amorphous TiO2 with 4.1 OH per nm², HfCl4 adsorbed on a full inhibitor layer of acetic acid (bound by AcOH + OH* → C2H3O2* + H2O; 4.1 per nm²), less one molecule per cell,, 1.46 nm² cell | transition-state theory on HSE06-D3(BJ)//r²SCAN+rVV10 (remark: not checked against measurements; one patch of a glass that a learned potential made; with estimated vibrations) | Arrhenius E_a for molecular desorption at 250 °C: 1.36 eV | log10 of the molecular desorption rate constant in s⁻¹ at 150 °C: 1.1 | log10 of the molecular desorption rate constant in s⁻¹ at 250 °C: 4.3 | log10 of the molecular desorption rate constant in s⁻¹ at 350 °C: 6.3
a single Cu adatom on W(110) with Mo in a quarter of its top layer | transition-state theory on RPBE with r²SCAN+rVV10's prefactor (remark: not checked against measurements; the added element's arrangement is assumed) | adatom hop rate per path along the easy diffusion direction at 25 °C: 6.6e+06 s⁻¹ | adatom hop rate per path along the easy diffusion direction at 100 °C: 8.1e+07 s⁻¹ | adatom hop rate per path along the easy diffusion direction at 250 °C: 1.4e+09 s⁻¹ | adatom hop rate per path along the easy diffusion direction at 400 °C: 6.9e+09 s⁻¹
aluminum adatom on the aluminum-terminated (101) face of D0_22-type Al3Nb, most stable bulk-truncated termination | RPBE (remark: not checked against measurements; this ideal face wouldn't be stable in equilibrium) | E_f,eff (300 °C, stoichiometric bulk reference): 0.32 eV
two-atom system of uncharged Al and K in free space, lowest electronic state obtained, classical binary collision, repulsive part of the potential only, energy in the centre-of-mass frame | scalar-relativistic PBE0 (remark: not checked against measurements) | diffusion cross-section Q⁽¹⁾ at E = 100 eV: 3.36 Å² | diffusion cross-section Q⁽¹⁾ at E = 300 eV: 1.72 Å² | diffusion cross-section Q⁽¹⁾ at E = 1000 eV: 0.748 Å² | diffusion cross-section Q⁽¹⁾ at E = 3000 eV: 0.315 Å²
loss of a C atom from CH2C* to the Rh(211) surface, leaving CH2* + C* | harmonic transition-state theory on optB88-vdW//rev-vdW-DF2 (remark: the same calculation in rev-vdW-DF2 missed its lab check on barriers) | 200 °C forward rate constant, log10(k/s⁻¹): -1.0 | 300 °C forward rate constant, log10(k/s⁻¹): 1.5 | 400 °C forward rate constant, log10(k/s⁻¹): 3.2 | common logarithm of the rate constant of the back reaction in s⁻¹ per site, at 300 °C and unit coverages: 1.3
TaOsTe4 (Pmn21, orthorhombic), r²SCAN geometry, a < b < c setting | HSE06 + Boltzmann transport with a constant mean free path (remark: the same calculation in r2SCAN missed its lab check; without dispersion, so weakly bound layers or chains may lie too far apart; so anisotropic that a polycrystal's value can lie far from the mean) | n_H(295 K) from the magnitude of the mean Hall coefficient: 0.123 ×10²² cm⁻³ | ratio of Hall mobility to mean free path (in nm) at 295 K: 7.86 cm² V⁻¹ s⁻¹
In-Ga-Zn oxide (amorphous, 1:1:2 metal atomic ratio), O atom (neighbours Ga at 1.83 Å (which has 3 O), Ga at 1.86 Å (4 O), Zn at 2.05 Å (4 O); 2.79 Å from the defect) at an O vacancy (charge +1; the missing O was bonded to 1 Ga and 3 Zn; nearest metals Ga at 1.8 Å, Zn at 2.1 Å, Zn at 2.2 Å, Zn at 2.2 Å and In at 2.9 Å) | HSE06 on r²SCAN geometries (remark: a learned potential made the glass; it may ionize in a larger cell; this form is never the stable one in HSE06) | s-channel spin population in the atom's projector augmented-wave sphere: 0.007 electrons | p-electron spin moment of the atom within its PAW sphere: 0.053 electrons
180-degree domain wall lying in (010) in ferroelectric Pca21 ZrO2, with the tetragonal pattern reversed and the polar layers shifted by half a cell, strained across the polar axis by +3% along a and 0% along b | r²SCAN+rVV10 (remark: not checked against measurements) | domain wall energy density: 286.2 mJ/m² | barrier to translate the whole wall by one step with each O remaining in its original cation tetrahedron: 333.6 mJ/m² | cross-wall polarization change (O staying in its cation tetrahedron): 93.2 μC cm⁻² | interfacial expansion normal to the DW: 5 pm
coincidence interface of Cu(111) with bcc Ta(110), commensurate 14:10 supercell, rotated 10.2°, with Ta strained 3.1%/-2.7% | DFT-PBEsol (remark: the same calculation in r2SCAN missed its lab check; an idealized interface) | work of adhesion: 3.62 J m⁻²
bare Cu(111) surface, ordered monolayer of the alcohol C12H26O (R-OH → RO* + ½ H2, R = dodecyl), 4.55 molecules/nm², 1 per cell | rev-vdW-DF2 (remark: not checked against measurements) | monolayer formation energy per molecule from the uncoated substrate and the vapor (negative values favorable): -1.16 eV | area-normalized reaction energy with respect to the uncoated substrate and the vapor (negative values favorable): -5.3 eV/nm² | Φ_bare: 5.06 eV
germanium (Fd-3m, cubic), cleavage along a (111) plane decorated with H interstitials, Γ_H = 7.16 nm⁻² (1 per primitive 2D cell), cell charge q = 0, cleaved between atomic planes spaced by 2.46 Å | DFT-r2SCAN (remark: the electronic state may change as the cut opens; the guests' form in the crystal is probably only metastable) | decohesion stress at 0.25 Å opening without atomic relaxation: 5.97 GPa | decohesion stress at 0.33 Å opening without atomic relaxation: 5.98 GPa | decohesion stress at 0.45 Å opening without atomic relaxation: 5.83 GPa | decohesion stress at 0.65 Å opening without atomic relaxation: 4.34 GPa | decohesion stress at 0.9 Å opening without atomic relaxation: 2.96 GPa | decohesion stress at 1.4 Å opening without atomic relaxation: 1.12 GPa
anatase TiO2 with 3 Ga for Ti and 1 interstitial Ga in 12 formula units, lowest arrangement found, stress-free | HSE06 on r²SCAN+rVV10 geometries (remark: the same calculation in r2SCAN+rVV10 missed its lab check; the rutile cell can't hold a distortion that may lower it; these methods wrongly put other TiO2 phases below rutile) | energy relative to rutile: -69.0 meV per formula unit
nickel monoaluminide (Pm-3m, cubic), Zr_Al | DFT-r2SCAN | Zr Bader charge: 1.47 e | local magnetic moment on Zr: 0.0 μB | relaxation volume: 10.6 Å³ | minimum Zr-Ni distance: 2.56 Å | minimum Zr-Al distance: 2.92 Å
gaseous MoCl2I, name: dichloroiodomolybdenum | ωB97X-D3(BJ) | zero-point vibrational energy: 0.084 eV
reaction MoF5* + B* → MoF4* + BF* on Mo(110) precovered with 23.2 B per nm², slab cell with a surface area of 1.12 nm² | rev-vdW-DF2 (remark: this method missed its lab check on clean surfaces' barriers; the barrier may be too high, as the path starts above the reactants' lowest state; only an estimate, as no saddle converged) | coverage-induced shift of the transition-state energy from its clean-surface value, both relative to the gas phase: 1.18 eV
two-atom system of uncharged Br and Rh in free space, lowest-lying state found, unrestricted orbitals | scalar-relativistic ωB97M-V (remark: the basis may hold a barely bound electron too tightly; unlike r2SCAN's) | net number of unpaired spins at a separation of 0.35 Å: 2 | net number of unpaired spins at a separation of 0.4 Å: 0.00
zinc blende AlN doped with 25% B on the cation sites, fully relaxed, single Al36B12N48 SQS | r²SCAN+rVV10 (remark: not checked against measurements) | a: 4.187 Å
gaseous Hf(NMe2)3(OiPr), name: tris(dimethylamido)(isopropoxo)hafnium | ωB97M-V without VV10//ωB97X-D3(BJ) (remark: not checked against measurements) | mean static electronic polarizability ⟨α⟩: 28.2 Å³
the aqueous cleavage of the Ge-Si bond of Ge(GeH3)2(OH)-SiH3 (a cluster model of SiGe) by HF2⁻, 3 further explicit waters, etchant at 1 mol/L, an alternative to the lowest path found, associative path | PBE0-D3(BJ)/SMD//B3LYP-D4 (remark: this method missed its lab check; ωB97M-V's barriers for Ge and SiGe are far above those from measured etch rates) | largest free energy barrier at 25 °C measured from the reactants or any preceding minimum: 152.7 kJ mol⁻¹
amorphous Al2O3 with 7.2 OH per nm², Si atom (bonded to 2 Cl, and to O of the surface) of intact adsorbed SiCl2, coverage 0.90 per nm² | HSE06 ΔSCF on r²SCAN+rVV10 geometries (remark: its lab check passed, but had no case like this; one small patch, and a learned potential made the glass; the surface is metastable, as it has a lower form; at best metastable, as a reacted form is lower; a bond of the surface opens) | Si 2p3/2 binding energy (referenced to the vacuum level of the adsorbate-free surface, calibrated to one measured line): 106.74 eV
erbium-doped wurtzite GaN (50% of cation sites), fully relaxed, single Ga24Er24N48 SQS | DFT-PBEsol (remark: the same calculation in r2SCAN+rVV10 missed its lab check) | high-frequency dielectric constant perpendicular to the c axis: 6.59 | extraordinary component of the high-frequency dielectric tensor, E ∥ c: 6.81
aqueous cleavage of the Si-O bond of SiF3-OB(OH)3⁻ (a cluster model of borosilicate glass) by acid hydrolysis with H3O⁺, extra explicit waters: 3, etchant: 1 M, mechanism: associative | LC-ωPBE-D3(BJ)/SMD//B3LYP-D4 (remark: this method missed its lab check) | largest free energy barrier at 25 °C measured from the reactants or any preceding minimum: 23.9 kJ mol⁻¹ | log10 of the per-bond transition state theory rate in s⁻¹ at 25 °C in 1 M etchant: 8.6
subsurface interstitial O under the Al-terminated γ-TiAl(110) surface, indices of the four-atom cell, the most weakly bound atom of an adsorbed layer of 4.4 O atoms/nm² (3 per cell), with the others left on the surface, most stable site up to 2.15 Å deep | BEEF-vdW on rescaled rev-vdW-DF2 geometries (remark: the same calculation in rev-vdW-DF2 missed its lab check on pure metals) | energy relative to the O adatom: 0.79 eV
the Σ3 (110)/(114)[1-10] asymmetric tilt grain boundary in fluorite CoSi2 | DFT-r2SCAN (remark: may include another fault beside the boundary; a lower structure may exist; may depend on the cell's size) | radius of the largest empty sphere, measured to the nearest atom center: 2.34 Å